With r²SCAN+rVV10, we obtain for RuO4 adsorbed on a full inhibitor layer of acetic acid (bound by AcOH → C2H3O2* + ½ H2; 6.7 per nm²) on Cu (111), bare (slab cell with a surface area of 1.48 nm²) (remark: the adsorbed precursor is ionized, so this holds only at about one per cell) a shortest distance from the molecule's O to an inhibitor's H of 2.31 Å, a height of the precursor's Ru above the undisturbed layer's top heavy atom of 2.9 Å and a net Bader charge of the adsorbed molecule of -0.50 e. Calculations on tricarbonyl(trimethylenemethane)ruthenium adsorbed on a full inhibitor layer of butylphosphonic acid (bound by BuPO3H2 → PC4H10O3* + ½ H2; 5.4 per nm²) on W (110), bare (slab cell with a surface area of 1.48 nm²) with r²SCAN+rVV10 yield a shortest distance from the molecule's O to an inhibitor's H of 2.60 Å, a height of the precursor's Ru above the undisturbed layer's top heavy atom of 2.0 Å and a net Bader charge of the adsorbed molecule of -0.02 e. Calculations on MoO2Br2 adsorbed on a full inhibitor layer of acetylacetone (enol) (bound by Hacac → C5H7O2* + ½ H2; 3.3 per nm²) on Mo (110), bare (slab cell with a surface area of 1.54 nm²) with r²SCAN+rVV10 (remark: it binds more strongly between the inhibitors; the adsorbed precursor is ionized, so this holds only at about one per cell) yield a shortest distance from the molecule's O to an inhibitor's H of 2.40 Å, a height of the precursor's Mo above the undisturbed layer's top heavy atom of 2.1 Å and a net Bader charge of the adsorbed molecule of -0.53 e. With r²SCAN+rVV10, we obtain for MoO2Cl2 adsorbed on a full inhibitor layer of butylphosphonic acid (bound by BuPO3H2 + OH* → PC4H10O3* + H2O; 3.3 per nm²) on amorphous HfO2 surface with an OH density of 6.7 nm⁻² (slab cell with a surface area of 1.19 nm²) (remark: one patch of a glass that a learned potential made; the reference layer relaxed to a lower form) a shortest distance from the molecule's O to an inhibitor's H of 2.00 Å, a shortest distance from the molecule's Mo to an inhibitor's O of 2.16 Å, a height of the precursor's Mo above the undisturbed layer's top heavy atom of -1.2 Å and a net Bader charge of the adsorbed molecule of -0.13 e. With r²SCAN+rVV10, we obtain for tricarbonyl(2,3-dimethylbutadiene)ruthenium adsorbed on a full inhibitor layer of butanethiol (bound by BuSH → C4H9S* + ½ H2; 5.7 per nm²) on Ru (0001), bare (slab cell with a surface area of 1.57 nm²) a shortest distance from the molecule's O to an inhibitor's H of 2.55 Å, a height of the precursor's Ru above the undisturbed layer's top heavy atom of 3.2 Å and a net Bader charge of the adsorbed molecule of -0.01 e. Calculations on tris(acetylacetonato)ruthenium adsorbed on a full inhibitor layer of (dimethylamino)trimethylsilane (bound by SiMe3(NMe2) + H* → SiC3H9* + C2H7N; 2.8 per nm²), less one molecule per cell, on amorphous SiO2 surface with an OH density of 4.1 nm⁻² (slab cell with a surface area of 1.45 nm²) with r²SCAN+rVV10 (remark: crowded by its periodic images; one patch of a glass that a learned potential made; the slab has a lower form) yield a shortest distance from the molecule's O to an inhibitor's H of 2.39 Å, a height of the precursor's Ru above the undisturbed layer's top heavy atom of 2.7 Å and a net Bader charge of the adsorbed molecule of 0.00 e. Calculations on MoO2Cl2 adsorbed on a full inhibitor layer of pyridine (bound by pyridine → C5H4N* + ½ H2; 4.5 per nm²), less one molecule per cell, on bare TiN(100) surface (slab cell with a surface area of 1.78 nm²) with r²SCAN+rVV10 (remark: the adsorbed precursor is ionized, so this holds only at about one per cell) yield a shortest distance from the molecule's O to an inhibitor's H of 2.25 Å, a height of the precursor's Mo above the undisturbed layer's top heavy atom of 1.4 Å and a net Bader charge of the adsorbed molecule of -0.74 e. With r²SCAN+rVV10, we obtain for RuO4 adsorbed on a full inhibitor layer of 2,2,6,6-tetramethyl-3,5-heptanedione (enol) (bound by Hthd + NH2* → C11H19O2* + NH3; 1.7 per nm²) on amorphous Si3N4 with 4.3×10¹⁴ cm⁻² NH2 and 4.3×10¹⁴ cm⁻² NH (slab cell with a surface area of 1.16 nm²) (remark: its electronic state is in doubt; one patch of a glass that a learned potential made; the slab has a lower form) a shortest distance from the molecule's O to an inhibitor's H of 2.48 Å, a height of the precursor's Ru above the undisturbed layer's top heavy atom of 0.9 Å and a net Bader charge of the adsorbed molecule of -0.27 e. With r²SCAN+rVV10, we obtain for Mo(CO)6 adsorbed on a full inhibitor layer of butylphosphonic acid (bound by BuPO3H2 + OH* → PC4H10O3* + H2O; 5.4 per nm²), less one molecule per cell, on amorphous Al2O3 surface with an OH density of 7.2 nm⁻² (slab cell with a surface area of 1.11 nm²) (remark: one patch of a glass that a learned potential made; the reference layer relaxed to a lower form; the slab has a lower form) a shortest distance from the molecule's O to an inhibitor's H of 2.39 Å, a height of the precursor's Mo above the undisturbed layer's top heavy atom of 0.1 Å and a net Bader charge of the adsorbed molecule of -0.03 e. With r²SCAN+rVV10, we obtain for tricarbonyl(trimethylenemethane)ruthenium adsorbed on a full inhibitor layer of butylphosphonic acid (bound by BuPO3H2 → PC4H10O3* + H*; 3.8 per nm²) on bare C54-TiSi2(001) slab (slab cell with a surface area of 1.57 nm²) (remark: the slab has a lower form) a shortest distance from the molecule's O to an inhibitor's H of 2.40 Å, a height of the precursor's Ru above the undisturbed layer's top heavy atom of -0.4 Å and a net Bader charge of the adsorbed molecule of -0.01 e. Calculations on tricarbonyl(trimethylenemethane)ruthenium adsorbed on a full inhibitor layer of ethanol (bound by EtOH → C2H5O* + ½ H2; 4.2 per nm²) on Pt (111), bare (slab cell with a surface area of 1.67 nm²) with r²SCAN+rVV10 (remark: the reference layer relaxed to a lower form) yield a shortest distance from the molecule's O to an inhibitor's H of 2.16 Å, a height of the precursor's Ru above the undisturbed layer's top heavy atom of 3.2 Å and a net Bader charge of the adsorbed molecule of -0.01 e. With r²SCAN+rVV10, we obtain for tricarbonyl(trimethylenemethane)ruthenium adsorbed on a full inhibitor layer of butylphosphonic acid (bound by BuPO3H2 + OH* → PC4H10O3* + H2O; 4.5 per nm²), less one molecule per cell, on hydroxylated m-ZrO2(-111) slab carrying 4.5 bridging OH per nm² (slab cell with a surface area of 1.33 nm²) (remark: the reference layer relaxed to a lower form) a shortest distance from the molecule's O to an inhibitor's H of 2.69 Å, a height of the precursor's Ru above the undisturbed layer's top heavy atom of 0.1 Å and a net Bader charge of the adsorbed molecule of -0.02 e. With r²SCAN+rVV10, we obtain for tricarbonyl(trimethylenemethane)ruthenium adsorbed on a full inhibitor layer of aniline (bound by aniline + OH* → C6H6N* + H2O; 4.2 per nm²), less one molecule per cell, on Cu2O(100) with 5.6×10¹⁴ cm⁻² bridging OH (copper native oxide model) (slab cell with a surface area of 1.43 nm²) a shortest distance from the molecule's O to an inhibitor's H of 2.12 Å, a height of the precursor's Ru above the undisturbed layer's top heavy atom of -0.2 Å and a net Bader charge of the adsorbed molecule of -0.06 e. With r²SCAN+rVV10, we obtain for tricarbonyl(trimethylenemethane)ruthenium adsorbed on a full inhibitor layer of butylphosphonic acid (bound by BuPO3H2 + H* → PC4H10O3* + H2; 5.1 per nm²) on Si(100)-(2×1), with one H on each dimer atom (1.18 nm² cell) a shortest distance from the molecule's O to an inhibitor's H of 2.59 Å and a height of the precursor's Ru above the undisturbed layer's top heavy atom of 2.6 Å.